DFT results

zinc-blende GaAs (F-43m), interstitial O, charge 0; r2SCAN (remark: such values missed their lab check; one k-point can split like atoms by about 0.3 eV); ΔE_B(As 3d) w.r.t. perfect bulk (initial-state approx., 1 atom, 1.8 Å from defect center): 0.48 eV; ΔE_B(As 3d) w.r.t. perfect bulk (initial-state approx., 1 atom, 2.9 Å from defect center): -0.17 eV; initial-state ΔE_B(As 3d), defective minus perfect crystal, for a single atom 3.5 Å from the defect centre (lower signed value of 2 site types there): -0.06 eV; As 3d BE(defective) − BE(pristine), initial state only, single atom, higher-valued of 2 kinds of site at 3.5 Å from the defect centre: 0.02 eV; initial-state As 3d core-level shift (CLS) in binding energy vs. pristine bulk, mean over 2 atoms 3.6 Å from the defect centre: 0.00 eV; ΔE_B(As 3d) w.r.t. perfect bulk (initial-state approx., 1 atom, 4.1 Å from defect center): 0.04 eV
CuAu-I ordered InGaAs2 (P-4m2), pair made of hydrogen at an interstitial site and substitutional silicon on the gallium site, In and Ga in alternate (001) planes (the real alloy is mostly random), charge 0; r2SCAN (remark: such values missed their lab check; one k-point can split like atoms by about 0.3 eV); initial-state As 3d core-level shift (CLS) in binding energy vs. pristine bulk, mean over 3 atoms 2.5 Å from the defect centre: 0.17 eV; initial-state As 3d core-level shift (CLS) in binding energy vs. pristine bulk, mean over 2 atoms 3.6 Å from the defect centre: 0.01 eV; ΔE_B(As 3d) w.r.t. perfect bulk (initial-state approx., 1 atom, 3.7 Å from defect center): -0.25 eV; ΔE_B(As 3d) w.r.t. perfect bulk (initial-state approx., 1 atom, 3.8 Å from defect center): -0.01 eV